First-principles data

With DFT-r2SCAN, we obtain for cubic FeIrPtGa (F4̄3m) (on the lattice of FeIrNiGa) an average DOS within approximately ±0.2 eV of the Fermi level of 0.681 states/eV per atom, a mean magnitude of the group velocity on the Fermi surface of 2.949 10⁵ m/s, a spin polarization around the Fermi energy of -58.42 % and a maximum atom-resolved spin moment of 3.199 Bohr magnetons. Calculations on orthorhombic HfTa₂C (Cmmm) with SG4 yield an average DOS within approximately ±0.2 eV of the Fermi level of 0.477 states/eV per atom and a mean magnitude of the group velocity on the Fermi surface of 4.245 10⁵ m/s. Calculations on tetragonal Cu₃In₂Sb (P4/mmm) with LAK yield an average DOS within approximately ±0.2 eV of the Fermi level of 0.340 states/eV per atom. With optB88-vdW, we obtain for tetragonal Bi (I4/mmm) (remark: doubtful) an average DOS within approximately ±0.2 eV of the Fermi level of 0.694 states/eV per atom and a mean magnitude of the group velocity on the Fermi surface of 12.79 10⁵ m/s. With DFT-PBEsol, we obtain for monoclinic Hg₄SSe₃ (C2/m) an average DOS within approximately ±0.2 eV of the Fermi level of 0.466 states/eV per atom. Calculations on PrLi2In (Fm-3m) with PBEsol+SOC yield an average DOS within approximately ±0.2 eV of the Fermi level of 1.997 states/eV per atom, a maximum atom-resolved spin moment of 2.011 Bohr magnetons and a maximum absolute local orbital moment of 1.607 Bohr magnetons. With DFT-HSE06, we obtain for orthorhombic In₂Al₂PAs₃ (Cmmm) (at 8 GPa) an average DOS within approximately ±0.2 eV of the Fermi level of 0.350 states/eV per atom. Calculations on orthorhombic Mn₂FeAl₂B₂ (Cmmm) with DFT-r2SCAN yield an average DOS within approximately ±0.2 eV of the Fermi level of 0.451 states/eV per atom. With DFT-r2SCAN, we obtain for rhombohedral Ti₄MoC₂N₃ (R3m) an average DOS within approximately ±0.2 eV of the Fermi level of 0.383 states/eV per atom. With LAK, we obtain for TaHf2Cr4Mo (Pmmm) (on the lattice of TaNb2Cr4Mo) an average DOS within approximately ±0.2 eV of the Fermi level of 1.068 states/eV per atom. With EV93, we obtain for MnFe (P-6m2) (P-6m2 order with 56% unlike pairs) an average DOS within approximately ±0.2 eV of the Fermi level of 1.241 states/eV per atom. With DFT-PBEsol, we obtain for Cu4Al (I4/m) an average DOS within approximately ±0.2 eV of the Fermi level of 0.294 states/eV per atom. With DFT-r2SCAN, we obtain for rhombohedral KCd₂Hg₂Sb₃ (R3̄m) (on the lattice of KCd2Hg2As3) an average DOS within approximately ±0.2 eV of the Fermi level of 0.125 states/eV per atom. With r²SCAN+rVV10, we obtain for trigonal NbMoCN (P3m1) an average DOS within approximately ±0.2 eV of the Fermi level of 0.376 states/eV per atom. Calculations on cubic Mg₂Pd₆B (Fm3̄m) (+3% uniaxial strain along [110]) with TPSS yield an average DOS within approximately ±0.2 eV of the Fermi level of 0.338 states/eV per atom. Calculations on Zr2Sn (I4/mmm) with DFT-r2SCAN yield an average DOS within approximately ±0.2 eV of the Fermi level of 0.750 states/eV per atom and a ΔE relative to I4/mcm of -24.13 meV atom⁻¹.